Calculated properties

Ti5VMn4 (space group P4/mmm) by r2SCAN meta-GGA → titanium 3d density of states at the Fermi energy per eV per titanium atom 0.85, vanadium 3d density of states at the Fermi energy per eV per vanadium atom 0.80, manganese 3d density of states at the Fermi energy per eV per manganese atom 0.94
MgRu6Ga5 (space group Immm, #71) by r2SCAN meta-GGA → ruthenium 4d density of states at the Fermi energy per eV per ruthenium atom 1.38, gallium 4s density of states at the Fermi energy per eV per gallium atom 0.014, gallium 4p density of states at the Fermi energy per eV per gallium atom 0.15
LaPd4Cu (space group Cmmm, #65) by r2SCAN meta-GGA → lanthanum 5d density of states at the Fermi energy per eV per lanthanum atom 0.28, lanthanum 4f density of states at the Fermi energy per eV per lanthanum atom 0.032, palladium 4d density of states at the Fermi energy per eV per palladium atom 0.34, copper 3d density of states at the Fermi energy per eV per copper atom 0.11
K3ScZr2S6 (space group C2/m, #12) by r2SCAN meta-GGA → scandium 3d density of states at the Fermi energy per eV per scandium atom 0.73, zirconium 4d density of states at the Fermi energy per eV per zirconium atom 1.54, sulfur 3p density of states at the Fermi energy per eV per sulfur atom 0.099
V6IrGa (space group Pm-3, #200) by r2SCAN meta-GGA → vanadium 3d density of states at the Fermi energy per eV per vanadium atom 1.05, iridium 5d density of states at the Fermi energy per eV per iridium atom 0.25, gallium 4s density of states at the Fermi energy per eV per gallium atom 0.024, gallium 4p density of states at the Fermi energy per eV per gallium atom 0.12
U3NiRu2Al3 (space group P-62m, #189) by r2SCAN meta-GGA → uranium 6d density of states at the Fermi energy per eV per uranium atom 0.22, uranium 5f density of states at the Fermi energy per eV per uranium atom 0.65, nickel 3d density of states at the Fermi energy per eV per nickel atom 0.11, ruthenium 4d density of states at the Fermi energy per eV per ruthenium atom 0.18, aluminum 3p density of states at the Fermi energy per eV per aluminum atom 0.15
YPt2Ga2 (space group P4/nmm, #129) by r2SCAN meta-GGA → yttrium 4d density of states at the Fermi energy per eV per yttrium atom 0.75, platinum 5d density of states at the Fermi energy per eV per platinum atom 0.24, gallium 4s density of states at the Fermi energy per eV per gallium atom 0.032, gallium 4p density of states at the Fermi energy per eV per gallium atom 0.48
ScMgIr2 (space group P4/mmm, #123) by r2SCAN meta-GGA → scandium 3d density of states at the Fermi energy per eV per scandium atom 0.23, iridium 5d density of states at the Fermi energy per eV per iridium atom 0.27